First-principles data

[r2SCAN+rVV10] Y2GeTe4 (R-3m), element: Te: energy of a vacancy of Te in a face = 3.63 eV
[r2SCAN+rVV10] La4Os2Si2SbO2Br (P4/nmm): bulk modulus = 79 GPa
[r2SCAN] cubic Ti₁₃N₁₆ (I4̄3m): bulk modulus = 250 GPa
[r2SCAN] MgCr5S8 (I-4m2), (110) surface: adsorption energy of whole CO2 in r2SCAN = -0.34 eV
[r2SCAN] (101) tetragonal Ag₂HgSnS₄ surface (I4̄2m): surface energy = 0.32 J/m²
[PBEsol] Li6WO6 (R-3): formation energy = -2.19 eV per atom
[r2SCAN+U] (101) tetragonal K₃MoO₅ surface (P4/nmm), on: anion: adsorption energy of CH3 on an anion = -1.35 eV
[HSE06] AlTaO4 (I-4m2): computed least direct gap = 4.06 eV
[r2SCAN] tetragonal AgInSn₂Se₂S₄ (I4₁/amd): net magnetic moment = 0.00 μB per atom
[the study of a defect in HSE06 (with r2SCAN+rVV10's lattice and size correction)] monoclinic Zn₂Ga₄Se₅S₃ (P2₁), antisite zinc on the gallium sublattice: defect's acceptor level by HSE06, above the valence-band top = 0.33 eV, defect's deepest level by HSE06, from the nearer band edge = 0.33 eV
[r2SCAN] orthorhombic Y₂Si₃ (Cmcm): density = 4.35 g/cm³, energy above competing phases = 44 meV/atom, cohesive energy = 5.16 eV/atom, states at Fermi level = 0.36 per eV per atom
[r2SCAN] cubic Ni₁₆GaSi₃₁ (I4̄3m): shear modulus = 60 GPa, Young's modulus = 160 GPa